| Compound | Space group | System | Functional | Remark | Result |
|---|---|---|---|---|---|
| Tc–Hf pair (neutral atoms, isolated) | - | lowest-lying state found, classical elastic scattering, repulsive part of the interaction, vs. relative kinetic energy | scalar-relativistic MP2 | not checked against measurements; less sure, as one determinant describes the pair poorly; far from CCSD(T), as second order isn't enough | cross section for momentum transfer at an energy of 100 eV 4.52 Å²; cross section for momentum transfer at an energy of 300 eV 3.12 Å²; cross section for momentum transfer at an energy of 1000 eV 1.87 Å²; cross section for momentum transfer at an energy of 3000 eV 1.06 Å² |
| the reaction CH2NH* → CH2N* + H* on Hf/N-terminated HfN(100) | - | - | harmonic transition-state theory on rev-vdW-DF2 | this method missed its lab check on barriers; the program warned about an electronic state | base-10 logarithm of the forward reaction rate constant in s⁻¹ at 200 °C -1.4; base-10 logarithm of the forward reaction rate constant in s⁻¹ at 300 °C 1.1; base-10 logarithm of the forward reaction rate constant in s⁻¹ at 400 °C 2.9; common logarithm of the rate constant of the back reaction in s⁻¹ per site, at 300 °C and unit coverages 1.5; log10 of the reaction probability per gas-surface collision at 300 °C 0.0 |
| amorphous oxide with a metal composition of In:Ga:Zn = 2:1:2 | - | In atom (bonded to 5 O; to 6 O without the defect; 2.37 Å from the defect) at an O vacancy holding one H (charge -1; as H on metal; the missing O was bonded to 3 In and 1 Ga; nearest metals Ga at 1.6 Å, In at 2.2 Å, In at 2.4 Å, In at 2.5 Å and Ga at 3.4 Å) | LAK on r2SCAN geometries | such values missed their lab check, which had only other elements; a learned potential made the glass; it may ionize in a larger cell; metals trap two of the electrons, and in HSE06 such forms are almost never as stable as charge +1; includes a lasting rearrangement of the glass | C_Q(¹¹⁵In) 184 MHz |
| gaseous MoCl2(NCMe)⁻ | - | quartet, anion of: (acetonitrile)dichloromolybdenum | PBE0-D3(BJ)//ωB97X-D3(BJ) | a ground state's spin is unsure | E_el(doublet) − E_el(quartet) 0.15 eV |
| otherwise Br-covered Si(001)-2×1 | - | reaction SiHCl3(g) → SiHCl2* + Cl* (dissociative adsorption) at the two atoms of one dimer (bare Si and bare Si), 2.36 nm² cell | HSE06-D3(BJ)//r2SCAN+rVV10 | not checked against measurements | precursor-state adsorption energy before reaction (negative = bound) -0.78 eV; reaction energy relative to the separated reactants -2.20 eV |
| W2N | I41/amd | - | TASK | not checked against measurements; the lattice has imaginary phonons at 295 K in one or more functionals | ballistic-limit conductance per cross-sectional area, current crossing the (001) plane 0.723 ×10¹⁵ S/m²; ballistic-limit conductance per cross-sectional area, current crossing the (100) plane 0.871 ×10¹⁵ S/m²; ballistic-limit conductance per cross-sectional area, current crossing the (110) plane 0.864 ×10¹⁵ S/m²; ballistic-limit conductance per cross-sectional area, current crossing the (101) plane 0.862 ×10¹⁵ S/m²; ballistic-limit conductance per cross-sectional area, current crossing the (111) plane 0.864 ×10¹⁵ S/m²; mean ballistic G/A, averaged over all planes 0.842 ×10¹⁵ S/m² |
| IrSn2 | Fm-3m | after r2SCAN structural relaxation | LAK + Boltzmann transport with a constant mean free path | the same calculation in r2SCAN missed its lab check | normal Hall coefficient at 295 K (low field, negative for n-type conduction) 3.70 ×10⁻¹⁰ m³/C |
| beta-Ga2O3 | C2/m | substitutional arsenic on the oxygen site (As_O), 3-fold O site (bonded to 2 tetrahedral Ga), q = +1, without phonon–carrier scattering, defect density 1e20 cm⁻³ | r2SCAN + T-matrix and Boltzmann transport | this method missed its lab check on dopants that give free carriers; the longest shear waves are probably too slow | average phonon-defect scattering rate at 1 THz due to the mass difference only 0.058 ns⁻¹ |
| ZrMoSi | Pnma | after r2SCAN structural relaxation, unit cell with b < a < c | PBEsol + Boltzmann transport with a constant mean free path | the same calculation in r2SCAN missed its lab check; a component's sign depends on the scattering that is assumed | normal Hall coefficient at 295 K (low field along a, negative for n-type conduction) 0.510 ×10⁻¹⁰ m³/C; ordinary Hall effect (OHE) coefficient in a weak b-axis magnetic field at 295 K (negative for electrons) -4.72 ×10⁻¹⁰ m³/C; ordinary Hall coefficient R_0 in the low-field limit (T = 295 K, H ∥ c, negative for electrons) -2.34 ×10⁻¹⁰ m³/C; directional mean of the ordinary Hall coefficient for ω_cτ ≪ 1 at 295 K (R_H < 0 for electrons) -2.18 ×10⁻¹⁰ m³/C |
| substitutional nitrogen impurity (N_O) in amorphous In-Ga-Zn-O of composition In:Ga:Zn = 3:1:1 | - | O site originally coordinated by two Zn at 2.00 and 2.06 Å and two In at 2.12 and 2.21 Å | HSE06 hybrid DFT | a learned potential made the glass; not checked against measurements, and a related check on crystals missed; one site in one model | O vacancy filling energy relative to ½N2 (q = 0 empty, q = -1 filled, E_F at the CBM, negative if exothermic) 0.36 eV; O vacancy filling energy relative to ½N2 (q = +2 empty, q = -1 filled, E_F at the CBM, negative if exothermic) 0.78 eV |
| gas-phase reaction Ti(iPr)Cl3 → TiHCl3 + propene | - | - | PBE0-D3(BJ) | not checked against measurements; the saddle lies below the separated products | one-step enthalpic barrier at 298 K 136.3 kJ/mol; activation entropy ΔS‡ at T = 298 K and p = 1 bar for a single step -12 J/(mol K) |
| amorphous oxide with a metal composition of In:Ga:Zn = 4:2:3 | - | O atom (bonded to 2 In and 1 Ga; 3.47 Å from the defect) at an O vacancy holding one H (charge +1; as H on metal; the missing O was bonded to 3 In; nearest metals In at 2.1 Å, In at 2.2 Å, In at 2.4 Å, In at 3.1 Å and In at 3.2 Å) | r2SCAN meta-GGA | not checked against measurements; a learned potential made the glass; without the cell's charged background, about 0.2 eV higher per unit of positive charge; with the core hole its sign may differ | initial-state O 1s core-level shift (CLS) from the mean O binding energy in the defect-free film 0.29 eV; defect-induced initial-state shift in the O 1s binding energy of the same atom 0.14 eV |
| MoS2 (2H, freestanding monolayer, 2% biaxial compression) with O in place of one S atom | - | - | dielectric-dependent range-separated hybrid r2SCAN | - | charge state with the lowest formation energy at midgap E_F 0.00 e; one and only stable charge state 0.00 e |
| hydroxylated (-111) surface of monoclinic HfO2 with 2.3 terminal and 2.3 bridging OH groups per nm² | - | F atom (bonded to Hf of the surface) of intact adsorbed ClF3, adsorbed at an areal density of 0.76/nm² | r2SCAN ΔSCF on r2SCAN+rVV10 geometries | not checked against measurements; partly dissociated, with a bond stretched by over 18%; at best metastable, as a reacted form is lower | initial-state part of the F 1s shift (relative to F bonded to Cl in gaseous ClF3, 1.71 Å from its heavy neighbour) -0.92 eV |
| NiAl | Pm-3m | free-standing 1.46 nm diameter [110] nanowire, 58 atoms per repeat, as Al29Ni29 | PBEsol on rescaled r2SCAN geometries | this method missed its lab check on elements' work functions | workfunction ϕ 4.40 eV |
| gas-phase dissociative ionization e⁻ + SbH2(SiMe3) → SbH2 + SiMe3⁺ + 2 e⁻ | - | - | ωB97M-V//ωB97X-D3(BJ) | not checked against measurements | thermodynamic threshold (T = 0 K) 8.70 eV |
| Ta2Br10 crystal | - | crystalline molecular solid, C2/m symmetry, primitive-cell Z = 3 | r2SCAN+rVV10//rev-vdW-DF2 | the same calculation in rev-vdW-DF2 missed its lab check on differences between like compounds; melting and decomposition are ignored | vapour pressure at 25 °C expressed as log₁₀(p/Pa) -1.8; vapour pressure at 75 °C expressed as log₁₀(p/Pa) 0.7; vapour pressure at 125 °C expressed as log₁₀(p/Pa) 2.4; vapour pressure at 175 °C expressed as log₁₀(p/Pa) 3.8; subl. temp. (VP = 1 mmHg) 388 K |
| low quartz (SiO2) | - | substitutional iridium on the silicon site (Ir_Si), charge 0, spin 3/2, about C1 symmetry, nucleus: Ir with 4 O at 1.84 to 1.86 Å, part of the defect and with the most spin | DD-PBE0 on HSE06 geometries | transition-metal guests' couplings missed their lab check; the orbital term is left out, and may be large; the isotropic part lacks core polarization | axial ¹⁹³Ir hyperfine coupling b (A∥ = a + 2b) -2.72 MHz |
| amorphous In-Si-Zn oxide (In:Si:Zn = 3:1:2) | - | - | r2SCAN meta-GGA | a learned potential made the glass; not checked against measurements | P(CN = 4) for Si 100 % |
| polar orthorhombic (Pca21) ZrO2 with Pb on 3.12% of the cation sites and compensating vacancies on 1.56% of the O sites | - | stress-free, one quasi-random Zr31PbO63 cell | DFT (PBEsol) | - | average clamped static dielectric constant 26.9; long-axis (a) static dielectric constant, strain-clamped 23.3; ε_22^S (static) 28.5; clamped static relative permittivity along the polar axis c 28.8 |
| the gas-phase dissociative ionization e⁻ + Zr(NEtMe)4 → Zr(NEtMe)3⁺ (rearranged) + NEtMe + 2 e⁻ | - | - | ωB97M-V//ωB97X-D3(BJ) | not checked against measurements | thermodynamic threshold (T = 0 K) 8.59 eV |
| N_O in a-InGaZnO4 | - | O site, original bond lengths 1.83 Å (Ga), 1.93 Å (Zn), 1.96 Å (Zn) | HSE06 hybrid DFT | a learned potential made the glass; not checked against measurements, and a related check on crystals missed; the RPA puts such levels lower in energy; one site in one model; includes a lasting rearrangement of the glass | (1+/1-) level's depth below the conduction band minimum 1.05 eV |
| gaseous GaH3(C2H4)⁺ | - | doublet, rearranged, cation of: (ethylene)trihydridogallium | ωB97X-D3(BJ) | - | Ga Hirshfeld charge 0.69 e; Hirshfeld ρ_s(Ga) 0.20 |
| gaseous ZnMe2(NHMe2) | - | name: (dimethylamine)dimethylzinc | PBE0-D3(BJ)//ωB97X-D3(BJ) | not checked against measurements | VIE 8.32 eV; adiabatic ionisation energy 7.41 eV |
| MoO3 (amorphous, OH: 4.1 nm⁻², Mo native oxide model) vs SiO2 (amorphous, OH: 4.1 nm⁻²) | - | initial uptake of bis(acetylacetonato)dicarbonylruthenium with no inhibitor, P_prec = 10 Pa | transition-state theory on optB88-vdW//r2SCAN+rVV10 (no better than guessing on published processes) | r2SCAN+rVV10 missed its lab check on sticking probabilities; first steps on ideal surfaces, not a film's selectivity; one patch of a glass that a learned potential made; the limits are for a further step that takes 1 s or no time; the slab has a lower form; this approach missed its lab check on selectivity; uptake on SiO2 is rough; uptake on oxidised Mo is rough | lower limit of log10 of the uptake rate on oxidised Mo over that on SiO2 at 150 °C -1.8; upper limit of the common logarithm of the ratio of the uptake rate on oxidized molybdenum to that on SiO2 at 150 °C 5.8 |
| MgF2(110) | - | reaction Mg(NMe2)* + F* → Mg vacancy + MgF(NMe2)(g) at a top Mg atom (originally bonded to 5 F), 1.58 nm² cell | ωB97M-V//r2SCAN+rVV10 | not checked against measurements | etch product desorption energy 4.96 eV |
| a free-standing (001) film of 6 cation layers cut from monoclinic (P21/c) ZrO2 | - | with 1 HCl taken up on each face per 27 Å² cell | LDA on r2SCAN+rVV10 geometries | not checked against measurements | surface energy σ (mean of both faces, relative to the crystal and free HCl at 0 K) 0.4 J m⁻²; formation energy relative to monoclinic P21/c bulk and gas-phase HCl at 0 K 124.8 meV per cation; reaction energy per HCl taken up by the bare film (negative if exothermic) -2.333 eV |
| fragmentation of gas-phase Co(SiCl3)(CO)4⁺ to SiCl3⁺ and neutral Co(CO)4 | - | - | ωB97M-V//ωB97X-D3(BJ) | not checked against measurements; the double hybrid and the other functionals disagree | E_diss at 0 K 2.38 eV |
| GaSb | F-43m | interstitial Li at the (110) antiphase boundary, defect charge of +1 | r2SCAN (VASP) | not checked against measurements | defect–fault interaction energy at the energetically preferred fault site, negative if attractive 0.011 eV; E_seg at the most stable site near the fault, negative for binding -0.043 eV |
| amorphous oxide with a metal composition of In:Ga:Zn = 5:1:3 | - | O atom (bonded to 1 In, 1 Ga and 1 Zn; 2.85 Å from the defect) at an O vacancy holding one H (charge -1; as H on metal; the missing O was bonded to 2 In, 1 Ga and 1 Zn; nearest metals Ga at 2.0 Å, In at 2.2 Å, In at 2.2 Å, Zn at 2.3 Å and In at 3.4 Å) | r2SCAN meta-GGA | such values missed their lab check; a learned potential made the glass; it may ionize in a larger cell; metals trap two of the electrons, and in HSE06 such forms are almost never as stable as charge +1 | ¹⁷O quadrupolar coupling constant C_Q 5.06 MHz; asymmetry η_Q of the quadrupole coupling tensor 0.86 |
| amorphous oxide with a metal composition of In:Ga:Zn = 1:3:2 | - | Zn atom (neighbours O at 1.91, 1.96, 1.97 and 2.11 Å; nearest metal Ga at 3.07 Å; 3.98 Å from the defect) at an O vacancy (charge +2; the missing O was bonded to 2 In, 1 Ga and 1 Zn; nearest metals Ga at 2.1 Å, In at 2.3 Å, Zn at 2.5 Å, In at 2.7 Å and Ga at 3.6 Å) | HSE06 on r2SCAN geometries | such values missed their lab check; a learned potential made the glass; includes a lasting rearrangement of the glass | ⁶⁷Zn quadrupolar coupling constant C_Q -19.2 MHz; asymmetry η_Q of the quadrupole coupling tensor 0.57 |
| Pca2₁ HfO2 with 6.25% Si on the cation sites | - | uniform switching through the tetragonal structure, (001) film, ε_biax = -1%, one quasirandom Hf30Si2O64 cell | r2SCAN+rVV10 | the tetragonal structure is distorted | mean displacement of the anion sublattice relative to the cation sublattice 0.490 Å; mean effective charge of an anion over its switching displacement -1.95 e |